At the r²SCAN level, Zr3Fe8Ir (R3m) shows a site moments (Ir) of 0.82 μB.

At the r2SCAN shifted to the HSE06 gap level, La2Ti3O9 (P63/m) shows a refractive index at 589 nm (across c) of 1.94 and a refractive index at 589 nm (along c) of 2.03.

According to r²SCAN, the La-Pt-In compound La₅PtIn₂ (Pbam) (remark: metallic, and in good metals electrons carry most of the heat) has a bulk over shear modulus of 3.00, a longitudinal sound speed of 2.97 km/s, a transverse sound speed of 1.43 km/s, a mean sound speed of 1.60 km/s, a Debye temperature of 149 K and a minimum lattice thermal conductivity of 0.32 W/(m K).

According to r²SCAN, the Y-In-Sn compound Y₅In₂Sn (I4/mcm) has an energy of formation of -0.6 eV/atom.

According to r²SCAN, Sn-119 Moessbauer spectrometry of Y-Cr-Al-Sn compound Y₃CrAl₃Sn₂ (P-62m) has an isomer shift against CaSnO3 or SnO2 (Sn) of 1.78 mm/s, a quadrupole splitting (Sn) of 1.05 mm/s, a field gradient Vzz (Sn) of -12.7 ×10²¹ V/m² and a field gradient's asymmetry (Sn) of 0.00.

According to r2SCAN+rVV10, the Y-Rh-Bi compound Y₄Rh₃Bi₈ (P-4m2) has an energy of formation of -0.6 eV/atom.

According to r²SCAN, Y₂ScGe₂ (yttrium scandium germanide) (P4/mbm) has a mean spins with what they induce (Sc) of 0.57 μB.

According to r²SCAN, RhPtGe₄ (rhodium platinum germanide) (C2/c) has a permittivity at 633 nm (ε1) of 6.1 and a permittivity at 633 nm (ε2) of 23.

According to r²SCAN, MnCoSb₂ (manganese cobalt antimonide) (Pmma) has a states at Fermi level with spin-orbit coupling of 0.49 per eV per atom.

At the r2SCAN+rVV10 level, NpAg₃Br₆Cl₂ (C2/m) shows a nearest neighbours (Ag–Cl) of 2.44 Å and a nearest neighbours (Np–Br) of 2.76 Å.

According to r²SCAN, Dy2Al3Ge4 (Cmce) has a permittivity at 633 nm (ε1) of 1.1 and a permittivity at 633 nm (ε2) of 35.

At the r²SCAN level, beta-yttrium fluoride shows a hole mass (along b) of 5.3 m_e, a hole mass (along c) of 11 m_e and a hole mass (along a) of 30 m_e.